1. Ir2BiO6 (space group P-31m): HISS (remark: not the ground state; doubtful: this method may have relaxed the cell to another structure than the given one) calculated Eg 0.00 eV
2. (010) CuIn2Se3Cl surface (space group Cm), 6.1 Å thick film: r²SCAN electron affinity (EA) 4.44 eV
3. Ru2Ir3Zn (space group P4/mmm): mBEEF near-Fermi-level density of states (DOS, window half-width ≈ 0.4 eV) 0.731 states/eV per atom
4. B2 TiRu (space group Pm-3m), Nb substituting for Ti, 1 in 16: PBEsol (remark: doubtful) substitution energy 0.97 eV
5. Ba4SO3 (space group P-43m): AM05 polycrystalline shear wave velocity 1.201 km s⁻¹, elastic-constant Debye temperature TD 132.2 K
6. (101) V5MoMn4 surface (space group P4/mmm), 8.5 Å thick film: HSE06 calculated Eg 0.00 eV
7. Zr2Ti3Si4 (space group P21/c), In substituting for Si (next to 1 Si, 5 Ti and 3 Zr), 1 in 16: OFR2 (remark: doubtful: it includes the strain energy of another functional's geometry) substitution energy 2.31 eV
8. GaAl4P4As (space group I-4), Te substituting for P, 1 in 16: BLYP (remark: doubtful: it includes the strain energy of another functional's geometry) substitution energy 1.98 eV